Calculated properties

* β-Si<sub>3</sub>N<sub>4</sub>(0001) (NH<sub>2</sub>: 6.0/nm², NH: 6.0/nm²), reaction N-H* + InCl3 → N-InCl2* + HCl (first ligand exchange), 1.50 nm² supercell: transition-state theory on HSE06-D3(BJ)//r2SCAN+rVV10 (remark: r2SCAN+rVV10 missed its lab check on barriers; the products lie above the transition state) log10 of the rate constant of crossing the barrier in s⁻¹ (from the adsorbed state, 100 °C) 2.3, log10 of the rate constant of crossing the barrier in s⁻¹ (from the adsorbed state, 200 °C) 4.3, log10 of the rate constant of crossing the barrier in s⁻¹ (from the adsorbed state, 300 °C) 5.6, log10 of the rate constant of crossing the barrier in s⁻¹ (from the adsorbed state, 400 °C) 6.6
* bare TiN(100), reaction SiH2Cl2 → SiH2Cl* + Cl* (dissociative adsorption), 1.16 nm² cell: transition-state theory on r2SCAN+rVV10 (remark: this method missed its lab check on barriers; its electronic state is in doubt) log10 of the rate constant of crossing the barrier in s⁻¹ (from the adsorbed state, 100 °C) 8.5, log10 of the rate constant of crossing the barrier in s⁻¹ (from the adsorbed state, 200 °C) 9.6, log10 of the rate constant of crossing the barrier in s⁻¹ (from the adsorbed state, 300 °C) 10.3, log10 of the rate constant of crossing the barrier in s⁻¹ (from the adsorbed state, 400 °C) 10.8
* Y<sub>2</sub>O<sub>3</sub> (bixbyite), (111) surface, no adsorbates, ligand transfer O* + SiF4 → O-SiF3* + F*, which hands F to a top Y atom (originally bonded to 5 O), 1.94 nm² surface cell: transition-state theory on rev-vdW-DF2//r2SCAN+rVV10 (remark: not checked against measurements; the barrier may be largely the molecule's release from another site; the ligand ends on another atom) log10 of the rate constant of crossing the barrier in s⁻¹ (from the adsorbed state, 150 °C) 10.0, log10 of the rate constant of crossing the barrier in s⁻¹ (from the adsorbed state, 250 °C) 10.7, log10 of the rate constant of crossing the barrier in s⁻¹ (from the adsorbed state, 350 °C) 11.1
* Si<sub>0.5</sub>Ge<sub>0.5</sub> (100) with each dimer carrying OH on its Si atom and H on its Ge atom, alternating from one side of the row to the other, reaction O-H* + SiH3(NiPr2) → O-SiH3* + HNiPr2 (first ligand exchange), 1.22 nm² surface cell: transition-state theory on ωB97M-V//r2SCAN+rVV10 (remark: r2SCAN+rVV10 missed its lab check on barriers; one random arrangement of the alloy) log10 of the rate constant of crossing the barrier in s⁻¹ (from the adsorbed state, 100 °C) 5.8, log10 of the rate constant of crossing the barrier in s⁻¹ (from the adsorbed state, 200 °C) 7.1, log10 of the rate constant of crossing the barrier in s⁻¹ (from the adsorbed state, 300 °C) 8.0, log10 of the rate constant of crossing the barrier in s⁻¹ (from the adsorbed state, 400 °C) 8.6
* H-terminated Ge(110) except at the reaction site, reaction Si(SiH3)4(g) → Si(SiH3)3* + SiH3* (dissociative adsorption) at two bonded surface atoms (bare Ge and bare Ge), 1.36 nm² surface cell: transition-state theory on rev-vdW-DF2//r2SCAN+rVV10 (remark: r2SCAN+rVV10 missed its lab check on barriers) log10 of the rate constant of crossing the barrier in s⁻¹ (from the adsorbed state, 300 °C) 3.8, log10 of the rate constant of crossing the barrier in s⁻¹ (from the adsorbed state, 400 °C) 5.1, log10 of the rate constant of crossing the barrier in s⁻¹ (from the adsorbed state, 500 °C) 6.1
* OH-covered amorphous SiO<sub>2</sub> (4.1 nm⁻²), etch step (*O)2Si(OH)2 + HF(g) + HF(g) → (*O)SiF(OH)2 + *OH + HF(g) (HF breaking the Si-O back bond, with a second HF as the proton's relay), four-coordinate silicon site, initial bond distances to oxygen 1.60, 1.63, 1.64 and 1.64 Å, 1.45 nm² cell: transition-state theory on ωB97M-V//r2SCAN+rVV10 (remark: r2SCAN+rVV10 missed its lab check on barriers; a higher saddle may lie on the way; one patch of a glass that a learned potential made; one site of one small amorphous model; the surface is metastable, as it has a lower form) log10 of the rate constant of crossing the barrier in s⁻¹ (from the adsorbed state, 25 °C) -12.6, log10 of the rate constant of crossing the barrier in s⁻¹ (from the adsorbed state, 250 °C) -2.3, log10 of the rate constant of crossing the barrier in s⁻¹ (from the adsorbed state, 600 °C) 3.1
* bare TiO<sub>2</sub>(101) in the anatase structure, reaction SiH3(NiPr2) → SiH3* + NiPr2* (dissociative adsorption), 1.16 nm² supercell: transition-state theory on rev-vdW-DF2//r2SCAN+rVV10 (remark: r2SCAN+rVV10 missed its lab check on barriers) log10 of the rate constant of crossing the barrier in s⁻¹ (from the adsorbed state, 100 °C) 3.7, log10 of the rate constant of crossing the barrier in s⁻¹ (from the adsorbed state, 200 °C) 5.6, log10 of the rate constant of crossing the barrier in s⁻¹ (from the adsorbed state, 300 °C) 6.8, log10 of the rate constant of crossing the barrier in s⁻¹ (from the adsorbed state, 400 °C) 7.6
* otherwise clean InP(110), reaction CH3* + H* → CH4(g) (recombinative desorption) at two bonded surface atoms (In-CH3 and P-H), 1.47 nm² cell: transition-state theory on r2SCAN+rVV10 (remark: this method missed its lab check on barriers; a higher saddle may lie on the way) log10 of the rate constant of crossing the barrier in s⁻¹ (400 °C) 0.4, log10 of the rate constant of crossing the barrier in s⁻¹ (550 °C) 2.7, log10 of the rate constant of crossing the barrier in s⁻¹ (700 °C) 4.3
* wurtzite ZnO(10-10), hydroxylated with 3.0 nm⁻² terminal OH, 3.0 nm⁻² bridging OH and 3.0 nm⁻² H<sub>2</sub>O, reaction O-H* + Si2Cl6 → O-Si(SiCl3)Cl2* + HCl (first ligand exchange; SiCl3 = trichlorosilyl), 1.34 nm² surface cell: transition-state theory on HSE06-D3(BJ)//r2SCAN+rVV10 (remark: r2SCAN+rVV10 missed its lab check on barriers; a barrierless path may exist; a lower path may exist; a more strongly bound state lies off this path) log10 of the rate constant of crossing the barrier in s⁻¹ (from the adsorbed state, 100 °C) 7.0, log10 of the rate constant of crossing the barrier in s⁻¹ (from the adsorbed state, 200 °C) 8.2, log10 of the rate constant of crossing the barrier in s⁻¹ (from the adsorbed state, 300 °C) 9.0, log10 of the rate constant of crossing the barrier in s⁻¹ (from the adsorbed state, 400 °C) 9.6
* hydroxylated bixbyite In<sub>2</sub>O<sub>3</sub>(111) surface with a bridging OH density of 3.4 nm⁻², reaction O-H* + InBr3 → O-InBr2* + HBr (first ligand exchange), 1.78 nm² surface cell: transition-state theory on ωB97M-V//r2SCAN+rVV10 (remark: r2SCAN+rVV10 missed its lab check on barriers; the products lie above the transition state; the saddle may be that of another motion) log10 of the rate constant of crossing the barrier in s⁻¹ (from the adsorbed state, 100 °C) -12.0, log10 of the rate constant of crossing the barrier in s⁻¹ (from the adsorbed state, 200 °C) -6.5, log10 of the rate constant of crossing the barrier in s⁻¹ (from the adsorbed state, 300 °C) -2.9, log10 of the rate constant of crossing the barrier in s⁻¹ (from the adsorbed state, 400 °C) -0.3
* (110)-oriented GaP surface, otherwise free of adsorbates, reaction AsH2* → AsH* + H* (decomposition of an adsorbed fragment; the group's H moves to a surface P atom that is three or more bonds from its site, and its As atom bonds to a surface P atom that is three or more bonds from its site) at two bonded surface atoms (Ga-AsH2 and P-H), 1.25 nm² supercell: transition-state theory on r2SCAN+rVV10 (remark: this method missed its lab check on barriers; the saddle may be that of another motion) log10 of the rate constant of crossing the barrier in s⁻¹ (400 °C) 1.9, log10 of the rate constant of crossing the barrier in s⁻¹ (550 °C) 3.9, log10 of the rate constant of crossing the barrier in s⁻¹ (700 °C) 5.3
* Br-terminated Si(100)-(2×1) (one Br per dimer atom), etch step (*Si)2(*SiBr)SiBr + H2O(g) + H2O(g) → (*Si)2(*SiBr)Si(OH) + HBr(g) + H2O(g) (H2O replacing Br, with a second H2O as the proton's relay), 1.18 nm² surface cell: transition-state theory on HSE06-D3(BJ)//r2SCAN+rVV10 (remark: r2SCAN+rVV10 missed its lab check on barriers; the products lie above the transition state) log10 of the rate constant of crossing the barrier in s⁻¹ (from the adsorbed state, 25 °C) -2.4, log10 of the rate constant of crossing the barrier in s⁻¹ (from the adsorbed state, 250 °C) 1.9, log10 of the rate constant of crossing the barrier in s⁻¹ (from the adsorbed state, 600 °C) 4.1